Q: What does hybrid DFT (HSE06) give for the (100) surface of cubic Au3Y3Sb4 in I-43d, #220 (YAu-terminated, with 2 Sb beneath, from the bulk band edges)?
A: The electron affinity is 4.10 eV.

Q: What does PBE0 give for Al on Ge's site next to N on O's site in α-quartz GeO2 in P3121 (remark: Al_Ge–N_O(+2) has rearranged away from the named sites; the host may rearrange around Al_Ge–N_O(+2); the host may rearrange around N_O(+2))?
A: The Eb for Al(Ge)⁰ + N(O)²⁺ → (Al(Ge)–N(O))²⁺ (isolated defects minus complex) is 2.15 eV.

Task: estimate the r2SCAN+rVV10 with HSE06 band edges result for tin incorporated on the bismuth sublattice in cubic Bi4Au3Sm3 in I-43d, #220 (in the growth limit that most favours this defect).
Answer: formation energy with the Fermi level at midgap 0.20 eV

Q: What does hybrid DFT (HSE06) give for the complex formed by silicon incorporated on the gallium sublattice and sulfur incorporated on the arsenic sublattice in GaAs?
A: The Eb for Fermi energy at the valence band edge (isolated defects minus complex) is -0.62 eV, the Eb for Fermi energy at mid-gap (isolated defects minus complex) is -0.62 eV, the Eb for Fermi energy at the conduction band edge (isolated defects minus complex) is 0.05 eV and the Eb for neutral pair from neutral constituents (isolated defects minus complex) is 0.05 eV.

Task: estimate the DD-RSH-CAM result for a native lithium interstitial in ferroelectric NbLiO3 in R3c, #161 (remark: further charges may be stable).
Answer: trap level Et − Ev (0/+) 5.04 eV and trap depth Ec − Et (0/+) 1.17 eV

Q: What does hybrid DFT (HSE06) give for P on Si's site next to Ti on Si's site in β-Si3N4 in P63/m (remark: some electrons of P_Si–Ti_Si(-5) may be the host's own; P_Si–Ti_Si(-5) may not be converged)?
A: The total magnetisation (charge state -5) is 0 μB.

Task: estimate the r2SCAN with HSE06 band edges result for Ce on Sr's site in Sr3InRhO6 in R-3c (remark: further charges may be stable).
Answer: full width at half maximum of the emission band at 300 K for electron capture at charge +2 0.48 eV

Task: estimate the DFT (r2SCAN) result for the (20-1) surface of monoclinic Fe3Ge4 in C2/m, #12 (Ge-terminated, with Ge and Fe beneath).
Answer: out-of-plane displacement of outer germanium atoms (positive away from the slab centre) -0.41 Å